Simulation summary

the aqueous equilibrium [Ge(OH)6]²⁻ + C2H2O4 ⇌ [Ge(C2O4)(OH)4]²⁻ + 2 H2O (ligand, in any protonation state: oxalate) was studied in r2SCAN-D4/SMD//B3LYP-D4 with no outer waters (remark: not checked against measurements, and ωB97M-V/SMD's mean absolute error on binding constants is 8.1 log units), where its base-10 logarithm of the equilibrium constant at 25 °C equals 25.8. Within DLPNO-CCSD(T)/CBS//B3LYP-D4 plus ωB97M-V/SMD solvation with no outer waters, the reaction [CrOF4(H2O)] + HF ⇌ [CrF5(OH)] + H2O in aqueous solution (remark: not checked against measurements, and ωB97M-V/SMD's mean absolute error on binding constants is 8.1 log units; a large T1 diagnostic) is found to have a base-10 logarithm of the equilibrium constant at 25 °C of -47.2. the solution-phase reaction H2O2 + [Ge(HO2)2(OH)4]²⁻ → H2O + [Ge(HO2)3(OH)3]²⁻ (solvent: water) (ligand, in any protonation state: peroxide) was studied in PBE0-D3(BJ)/SMD//B3LYP-D4 with 12 explicit outer waters (remark: not checked against measurements, and ωB97M-V/SMD's mean absolute error on binding constants is 1.8 log units), where its base-10 logarithm of the equilibrium constant at 25 °C equals -0.9. the aqueous equilibrium [TiOF4]²⁻ + HF ⇌ [TiF5(OH)]²⁻ was studied in r2SCAN-D4/SMD//B3LYP-D4 with 12 explicit outer waters (remark: not checked against measurements, and ωB97M-V/SMD's mean absolute error on binding constants is 1.8 log units), where its base-10 logarithm of the equilibrium constant at 25 °C equals 5.8.